Computed values

Compound; Symmetry; System; Method; Remark; Result
Pt1 Sn1 Zn1; F-43m, no. 216; on the lattice of MgPtSn; MS-PBEl; -; "N(E) within ~0.2 eV of EF 0.403 states/eV per atom; avg. Fermi velocity vF 10.39 10⁵ m/s"
Al4 Fe5 Si1; P4/mmm, no. 123; -1.5% biaxial strain in the (110) plane; TM; -; "N(E) within ~0.2 eV of EF 0.933 states/eV per atom; spin polarization near EF -65.28 %; maximum local spin moment 0.745 μ_B"
Hg2 S1 Te1; I-42d, no. 122; -; PET-MAD-S 1.6 (machine-learned potential); -; E_f -0.2 eV atom⁻¹
Al3 Ga1 N3 Sb1; Cm, no. 8; -; PBEsol; -; wavenumber of the lowest-lying optical phonon at the Brillouin zone centre (negative if imaginary) 70.42 cm^-1
Au1 Ca1 Si1; P4/nmm, no. 129; on the lattice of CaRhSi; r2SCAN; -; "average nearest-neighbor distance 2.722 Å; mean distance between the gold site and the 4 closest atoms 2.578 Å"
B2 La1 Ni2; C2/c, no. 15; -; OFR2; -; N(E) within ~0.2 eV of EF 0.500 states/eV per atom
In1 Sc1 Te2; R-3m, no. 166; -; LDA; doubtful: it includes the strain energy of another functional's geometry; E_f -0.8 eV atom⁻¹
Hg1 K2 Se4 Sn1; I-42m, no. 121; -; HSE06; -; computed direct band gap 2.387 eV
Mo1 V3 W1; Cmcm, no. 63; -; HSE06; -; E_f -0.1 eV atom⁻¹
C3 Ge2 Si3 Sn4; P1, no. 1; -; PBEsol; doubtful: it relaxed to a cell whose proportions differ from the given one's by over 8%; "Vickers hardness (empirical model) 6.447 GPa; vL (polycrystal) 5.168 km s⁻¹; S-wave velocity of the polycrystalline material 2.850 km s⁻¹; Debye temperature from elastic constants 351.4 K"
KGaBr3; C2/m; -; r2SCAN; -; direction-averaged hole mass mh (harmonic mean) 1.732 m_e
Rh3 W1; Pm-3m, no. 221; -; LDA; -; bulk modulus 338 GPa
Ca2In; I4/mmm; -; r2SCAN; -; "ρ0λ within the basal plane 17.21 10⁻¹⁶ Ω m²; ρλ along the c-axis 13.48 10⁻¹⁶ Ω m²"
chalcopyrite-type ZnSiP2; -; -2% uniaxial strain along [110]; PBEsol; -; "strain energy 3.424 meV/atom; uniaxial normal stress (compression negative) -2.957 GPa"
Al3 Cu1 Sc2; R-3m, no. 166; -; PBEsol; -; bulk modulus 99 GPa
Ag2 O8 Pb1 Se2; R-3m, no. 166; -; PBEsol; doubtful; direction-averaged hole mass mh (harmonic mean) 3.616 m_e